First-principles data

Ge4SiC (P3m1), Al replacing Ge (Al(Ge)) (site 4 of 4), substituted fraction x = 1/16 by GFN1-xTB (tight binding) => density of states within about 0.4 eV of the Fermi level 0.195 states/eV per atom
Pt5Cu3Al2 (C2/m), Pb replacing Pt (Pb(Pt)) (next to 6 Cu and 6 Pt), substituted fraction x = 1/15 by r2SCAN meta-GGA => density of states within about 0.4 eV of the Fermi level 0.453 states/eV per atom
ScTaRu2Si2 (Pmn21), neutral Ta-on-Ru antisite (site 1 of 2), 24-atom cell by GGA-PBE => density of states within about 0.4 eV of the Fermi level 0.586 states/eV per atom
MoVS4 (P-6m2), neutral vacant vanadium site (Va(V)), simulation box of 24 atoms by DFT-LDA => density of states within about 0.4 eV of the Fermi level 0.296 states/eV per atom
PtPd2NiSi4 (P4mm), Sb substituting for Si (next to 4 Ni, 1 Pd, 1 Pt and 4 Si), under -2.4% of biaxial strain in the (001) plane, 6.25% Sb by DFT-LDA => density of states within about 0.4 eV of the Fermi level 0.312 states/eV per atom
Ta2NbN3 (P-6), S replacing N (S(N)), substituted fraction x = 1/18 by r2SCAN meta-GGA => density of states within about 0.4 eV of the Fermi level 0.165 states/eV per atom
NbGe3 (Pm-3n), neutral antisite Ge on the Nb sublattice (Ge(Nb)), simulation box of 32 atoms by r2SCAN meta-GGA => density of states within about 0.4 eV of the Fermi level 0.754 states/eV per atom
Au4Pb2As3Sb (Cm) by TPSS => density of states within about 0.4 eV of the Fermi level 0.380 states/eV per atom
AgCu (P4/nmm), Cd replacing Cu (Cd(Cu)), doped with 6.25% cadmium by GGA-PBEsol (remark: doubtful: the k-mesh, or the interpolation on it, may be too coarse) => density of states within about 0.4 eV of the Fermi level 0.285 states/eV per atom
Ni6GaSi (P4/mmm) by revTPSS (remark: doubtful) => density of states within about 0.4 eV of the Fermi level 0.662 states/eV per atom, spin polarisation near the Fermi level -30.14 %
WCu5 (P6322), Nb replacing W (Nb(W)), doped with 25% niobium by GGA-PBE => density of states within about 0.4 eV of the Fermi level 0.638 states/eV per atom
IrNiAs (P4/nmm), Cu replacing Ni (Cu(Ni)), doped with 25% copper by GGA-PBE (remark: doubtful: the average over energy may be far from the value at the Fermi level itself, and can even change the other way) => density of states within about 0.4 eV of the Fermi level 0.355 states/eV per atom
WGeSi (I4mm), In replacing Si (In(Si)), doped with 11.1% indium by r2SCAN+SOC => density of states within about 0.4 eV of the Fermi level 0.216 states/eV per atom
Hf3ZrTi2N6 (P-1), neutral antisite Ti on the Hf sublattice (Ti(Hf)) (site 1 of 2), simulation box of 24 atoms by r2SCAN+SOC => density of states within about 0.4 eV of the Fermi level 0.384 states/eV per atom
HfTaNbC3 (P3m1), Zr substituting for Ta, 1 in 4 by GGA-PBEsol => density of states within about 0.4 eV of the Fermi level 0.280 states/eV per atom
HfMoSi (Pnma), Al replacing Si (Al(Si)), doped with 12.5% aluminum by GGA-PBE => density of states within about 0.4 eV of the Fermi level 0.382 states/eV per atom